{"compound": "orthorhombic Al₂Zn₅Ag", "space_group": "Pbam", "method": "r2SCAN", "heat of formation [eV atom⁻¹]": 0.04}
{"compound": "hexagonal Sn₂Ga₃CoY₃", "space_group": "P6̄2m", "method": "r2SCAN", "heat of formation [eV atom⁻¹]": -0.62}
{"compound": "orthorhombic Rb₂Cs₅OCl", "space_group": "Cmc2₁", "method": "r²SCAN+rVV10", "heat of formation [eV atom⁻¹]": -0.87}
{"compound": "K2NaVS4", "space_group": "Pmn21", "method": "r²SCAN+rVV10", "heat of formation [eV atom⁻¹]": -1.28}